## RbTe (space group P$\bar{6}$2m), Bi$_\text{Te}$ (site 2 of 2), 1 out of 18
DFT-r2SCAN results
total magnetization of the cell: 1 Bohr magnetons
largest local magnetic moment (spin contribution): 0.398 Bohr magnetons

## Nb$_2$Mn$_3$Ge (space group R$\bar{3}$m)
DFT-r2SCAN results
density of states within about 0.4 eV of the Fermi energy: 0.790 states/eV per atom
spin polarization ratio near the Fermi energy: 1.79 %
largest local magnetic moment (spin contribution): 2.235 Bohr magnetons

## Ba$_2$Ti$_{13}$O$_{22}$ (space group Cmce), F$_\text{O}$ (site 5 of 7), 1 out of 44
DFT-r2SCAN results
a-axis lattice constant: 11.64 Å
unit cell dimension b: 10.02 Å
c-axis lattice parameter: 14.10 Å
average distance from the dopant site to its 4 nearest neighbors: 2.193 Å
relative change in mean atomic volume: 0.482 %

## Cu2SiSeTe2 (space group Cmc21)
M06-SX results
calculated VBM–CBM gap: 1.2 eV

## Mo$_2$SSe$_2$Te, P$_\text{Se}$ (site 2 of 2) in a sheet, 1 out of 12
DFT-HSE06 results
remark: doubtful
ionization potential (IP): 5.3 eV

## SrPd$_2$Bi$_2$ (space group P$\bar{1}$), V$_\text{Pd}^{0}$ (9-fold site), 30-atom simulation cell
rev-vdW-DF2 results
density of states within about 0.4 eV of the Fermi energy: 0.500 states/eV per atom

## La$_2$Ni$_9$Si (space group Cmmm), V$_\text{La}^{0}$, 36 atoms per supercell, pure elements as reference
rVV10 results
remark: doubtful: it includes the strain energy of another functional's geometry
defect formation enthalpy ΔH$_f$: 3.9 eV

## (010)-oriented Sc$_6$Te$_2$Se surface (space group C2/m), 7.6 Å slab
DFT-r2SCAN results
specific surface energy: 1.2 J m⁻²

## (101)-oriented BaLa$_2$O$_2$ surface (space group I4/mmm), 8.1 Å slab
DFT-HSE06 results
calculated VBM–CBM gap: 0.0 eV

## RbTcF$_6$ (space group R$\bar{3}$m)
DFT (LDA) results
calculated VBM–CBM gap: 0.0 eV

## AlB$_4$N$_5$ (space group Imm2)
GFN1-xTB (tight binding) results
calculated widest band gap in the vicinity of the Fermi level: 2.943 eV
calculated gap between the highest occupied and lowest unoccupied levels: 2.943 eV

## BaSrPd2Pb6 (space group Amm2)
DFT-HSE06 results
volume per atom: 30 Å^3/atom